Calculated properties

compound	functional	shortest adsorbate-to-substrate Ta–N bond distance [angstrom]	minimum Ta-Ta bond length between adsorbate and surface [angstrom]	shortest adsorbate-to-substrate N–Ta bond distance [angstrom]	Ta–C bond length in the adsorbate [angstrom]	Ta–H bond length in the adsorbate [angstrom]	C–H bond length in the adsorbate [angstrom]
Ta(N(CH3)2)(NH) adsorbed on N-terminated ε-TaN(10-11)	rev-vdW-DF2	2.26	2.77	2.06	2.60	2.17	1.15